gaseous Mo(NtBu)2H, name: bis(tert-butylimido)hydridomolybdenum by r²SCAN-D4//ωB97X-D3(BJ) (remark: not checked against measurements) => vertical ionization energy 6.89 eV, adiabatic ionization energy 6.48 eV
Rh (space group No. 225), Pt_Rh at the (111) CTB by RPBE on r²SCAN geometries (remark: not checked against measurements) => segregation energy (on the site nearest the fault plane, negative if bound) 0.019 eV, segregation energy (on the lowest site near the fault, negative if bound) 0.013 eV
zinc blende InP, pair made of phosphorus-site nitrogen and hydrogen at an interstitial site (N$_{\mathrm{P}}$–H$_{\mathrm{i}}$), lowest formation energy configuration for each q by r²SCAN => lowest principal value of the elastic dipole (positive if it expands the crystal) (charge 0) -6.1 eV, middle principal value of the elastic dipole (positive if it expands the crystal) (charge 0) -6.1 eV, highest principal value of the elastic dipole (positive if it expands the crystal) (charge 0) 4.1 eV
Si(100)-(2×1), with one F on each dimer atom, etch step (*Si)SiF3 + H2O(g) → *SiH + SiF3(OH)(g) (H2O breaking the last Si-Si back bond; once the site has reacted with 2 F2), 1.18 nm² cell by r²SCAN+rVV10 (remark: its k-points omit Γ, so the gap may be too wide; the saddle covers only a later part of the step) => calculated gap of the thin slab with its surface states (at the transition state) 1.20 eV